{"compound": "GeNi3RuSi", "space_group": "P-6m2, no. 187", "method": "r2SCAN meta-GGA", "computed band gap [eV]": 0.0}
{"compound": "MgTe", "space_group": "R-3m", "method": "mTASK", "hole effective mass (harmonic mean over directions) [m_e]": 0.571}
{"compound": "Mn2P2Y", "space_group": "I4/mmm, no. 139", "method": "r2SCAN meta-GGA", "remark": "doubtful: it relaxed to a cell whose proportions differ from the given one's by over 8%", "formation energy from the elements [eV atom⁻¹]": -0.9}
{"compound": "Ta2CrRu", "space_group": "Fm-3m", "method": "RPA@PBEsol", "remark": "doubtful: it includes the strain energy of another functional's geometry", "formation energy from the elements [eV atom⁻¹]": -0.3}